hexagonal AlC$_3$Ta$_4$ (P6$_3$/mmc) | r²SCAN | K$_0$ 249 GPa; vs expt.: bulk modulus = 260 GPa
B2 TiZn | r²SCAN | K$_0$ 126 GPa
monoclinic Ga$_3$IrTm$_2$ (Cm) | r²SCAN | K$_0$ 104 GPa
hexagonal BCo$_4$La (P6/mmm) | r²SCAN | K$_0$ 138 GPa
SrV10O15 (Cmce) | r2SCAN+U | K$_0$ 172 GPa
orthorhombic ClCrTe (Pmmn) | r2SCAN+rVV10 | K$_0$ 32 GPa
cubic Ca$_3$InN (Pm-3m) | r²SCAN | K$_0$ 53 GPa
tetragonal MnNb$_2$ (I4/mmm) | r²SCAN | K$_0$ 209 GPa